A B-on-Si substitution complexed with antisite C on the Si sublattice (BSi–CSi) in 3C-silicon carbide (space group F-43m) (3C polytype, charge 0, spin 1/2, about Cs symmetry, nucleus: Si with 4 C at 1.88 to 1.92 Å, 4.32 Å from the atom with the most spin) was studied in HSE06 (remark: the isotropic part lacks core polarization), where its smallest-magnitude principal value of the ²⁹Si hyperfine tensor equals -9.38 MHz, its intermediate-magnitude principal value of the ²⁹Si hyperfine tensor equals -9.63 MHz and its largest-magnitude principal component of A(²⁹Si) equals -15.2 MHz. A Bi-vacancy complex (BiSi–VSi) in c-silicon (charge 0, spin 1/2, about Cs symmetry, nucleus: Si with 3 Si at 2.34 to 2.35 Å, 3.85 Å from the atom with the most spin) was studied in HSE06 (remark: the ground state is unsure; may be spin-contaminated; rough, as it's sensitive to the k-mesh; the isotropic part lacks core polarization), where its smallest-magnitude principal value of the ²⁹Si hyperfine tensor equals 194 MHz, its intermediate-magnitude principal value of the ²⁹Si hyperfine tensor equals 195 MHz and its largest-magnitude principal component of A(²⁹Si) equals 333 MHz. A C-on-Si substitution complexed with a Hf-on-Si substitution (CSi–HfSi) in beta-silicon nitride (charge -1, spin 1/2, about Cs symmetry, nucleus: Si with 4 N at 1.73 to 1.78 Å, 2.89 Å from the atom with the most spin, mean of 2 alike) was studied in HSE06 (remark: the isotropic part lacks core polarization), where its smallest-magnitude principal value of the ²⁹Si hyperfine tensor equals -39.2 MHz, its intermediate-magnitude principal value of the ²⁹Si hyperfine tensor equals -40.2 MHz and its largest-magnitude principal component of A(²⁹Si) equals -49.3 MHz.